{"formula": "trigonal Ba3O2Br", "sg": "P-3m1, no. 164", "case": "(01-11) face", "xc": "r2SCAN meta-GGA", "work function Φ [eV]": 2.35}
{"formula": "tetragonal In2SiTe", "sg": "I-42d, no. 122", "xc": "the study of doping limits (r²SCAN+rVV10, against HSE06's band edges)", "E_F − E_V at the p-type doping limit [eV]": 0.39, "n-type pinning energy below the CBM [eV]": -0.095}
{"formula": "orthorhombic thallium cadmium telluride Tl2CdTe2", "sg": "Ibam, no. 72", "xc": "r²SCAN+rVV10", "volume per atom [Å^3/atom]": 35.0}
{"formula": "cubic hafnium zirconium carbide HfZr3C4", "sg": "Pm-3m, no. 221", "xc": "r2SCAN meta-GGA", "magnetization M [μB per atom]": 0.00}
{"formula": "rhombohedral yttrium indium selenide YInSe3", "sg": "R3m, no. 160", "xc": "optB86b-vdW", "ρ [g/cm3]": 5.11, "formation energy ΔE_cp relative to the most competing phases [meV atom⁻¹]": 31}
{"formula": "monoclinic magnesium cadmium bromide MgCdBr4", "sg": "C2/m, no. 12", "xc": "HSE06 hybrid DFT", "magnetization M [μB per atom]": 0.00}
{"formula": "triclinic scandium tungsten oxide ScWO4", "sg": "P-1, no. 2", "xc": "r²SCAN+U", "remark": "the magnetic order is undecided", "maximum atomic magnetic moment μ_max [Bohr magnetons]": 0.40, "magnetization [T]": 0.17, "lowest energy among non-FM spin configurations, referenced to FM [meV per magnetic atom]": 0.0}
{"formula": "triclinic magnesium zirconium nitride Mg4ZrN4", "sg": "P-1, no. 2", "xc": "r²SCANh", "E_form [eV atom⁻¹]": -1.12}